NaPr₂OsO₆ (P2₁/c, monoclinic), (010) surface, outermost layer O, subsurface O and Pr, from the bulk band edges by DFT-HSE06 (remark: 4f levels left out) => E_vac − E_VBM 5.86 eV
Hf₆C₅O (C2/m, monoclinic), (001) surface, outermost layer a half-occupied layer of C₂O, subsurface 3 Hf by DFT-r2SCAN => work function 5.17 eV
Cu6TaNbSe8 (#216), Cu-site Pr by r2SCAN with HSE06 band edges (remark: further charges may be stable) => ZPL position for electron capture by a center of charge +2 1.56 eV, reorganization energy for electron capture by the q = +2 defect 0.18 eV, mean phonon energy of the q → q − 1 electron-capture transition with q = +2 21 meV, lower bound on the electron–phonon coupling strength (Huang–Rhys S) for electron capture at defect charge +2 8.4, classical electron capture barrier ΔEb (initial charge +2) 2.67 eV, vertical emission energy for radiative electron capture by the +2 state 1.38 eV
BaCu2Ge2O7 (Pnma), (100) surface, ending in O over BaGe2, 2 O and 4 O, from the bulk band edges by DFT-r2SCAN => E_vac − E_VBM 5.13 eV
CaZn₂Al₂ (I4/mmm, tetragonal), (112) surface, outermost layer Zn, subsurface CaAl₂ by DFT-r2SCAN => outward relaxation of surface Zn atoms relative to the slab center -0.16 Å
Ag2Al2Te3Se (C2), Sr on Ag's site by DFT-HSE06 (remark: further charges may be stable) => (+1/−1) transition level above the valence band 1.96 eV, (+1/−1) transition level below the conduction band 0.11 eV
two-layer pseudowollastonite (CaSiO3) (C2/c), (11-1) surface, ending in Ca over O, SiO, O and Ca by DFT-r2SCAN => energy of filled surface states above the top of the valence band 1.11 eV, half the trace of the surface stress tensor (tensile positive) 0.5 N/m
Dy₃CuGeSe₇ (P6₃, hexagonal), F_Se center, site 6c at 0.11 0.26 0.45, in the growth that favours it most by r2SCAN with HSE06 band edges => defect formation energy ΔHD,q (q = +1, EF = EV) 0.65 eV
LaY₀.₅Pd₀.₅O₃ (Pnma, orthorhombic), disordered solid solution by DFT-r2SCAN => mean nearest-neighbor Y–O bond distance 2.24 Å, mean nearest-neighbor Pd–O bond distance 2.13 Å
CaSc2O4 (Fd-3m), Ca on Sc's site by r2SCAN with HSE06 band edges (remark: further charges may be stable) => no. of unpaired electrons for defect charge 0 1, no. of unpaired electrons for defect charge -1 0.00
LiNbCl₆ (R3̄, rhombohedral), Liᵢ center by DFT-HSE06 (remark: further charges may be stable; The perfect crystal gains by a distortion that a defect or a carrier set off in another calculation, so it is probably unstable at 0 K, and these numbers are for the undistorted form) => (+1/0) donor level above the valence band 2.61 eV, (+1/0) donor level below the conduction band 0.52 eV
Be5Te3Se2 (I-4m2), (100) surface, ending in Be5Te3Se2 over Be5Te3Se2, from the bulk band edges by DFT-r2SCAN => E_vac − E_CBM 3.15 eV
4H-SiC, V_Si–Hᵢ pair by DFT-HSE06 (remark: v_Si–H_i can rearrange into a lower defect; v_Si can rearrange into a lower defect) => binding energy Eb for (V_Si-Hᵢ)× formed from V_Si′ + Hᵢ• (positive if bound) 3.96 eV, binding energy Eb for (V_Si-Hᵢ)′ formed from V_Si× + Hᵢ′ (positive if bound) 4.76 eV, binding energy Eb for (V_Si-Hᵢ)′′ formed from V_Si′ + Hᵢ′ (positive if bound) 3.81 eV, binding energy Eb for (V_Si-Hᵢ)′′′ formed from V_Si′′ + Hᵢ′ (positive if bound) 3.63 eV
CaV₄O₉ (P4/n, tetragonal), calcium vacancy (v_Ca) diffusion, ion charge: 2, path: the easiest by r2SCAN+U on a learned potential's paths => migration barrier Em 4.35 eV
baddeleyite-type HfO₂, S_O–Sc_Hf pair by DFT-HSE06 (remark: a level of S_O–Sc_Hf may be missing; shallow levels aren't counted) => lowest stable net charge -1 e
orthorhombic TiNiSi (Pnma), dilute P solute by DFT-r2SCAN (remark: it replaces Si; with a chemical potential of -1.8 eV for the replaced atom) => solution energy E_sol (elemental solute reference) -2.69 eV